Simulation summary

- conversion of surface-bound cyclo[C(CHCH)CHCHCHCHCH] to cyclo[C(CCH)CHCHCHCHCH] by O adatoms, with OH* as co-product, on Mo(110): r²SCAN+rVV10//rev-vdW-DF2 (remark: the same calculation in rev-vdW-DF2 missed its lab check) E_act vs. separately adsorbed reactants 2.00 eV
- reaction Ru(C2H5)Cp(CO)2* + H* → RuCp(CO)2* + C2H6* on Ru(10-15): r²SCAN+rVV10//rev-vdW-DF2 (remark: the same calculation in rev-vdW-DF2 missed its lab check; a much lower path may exist) E_act vs. separately adsorbed reactants 2.30 eV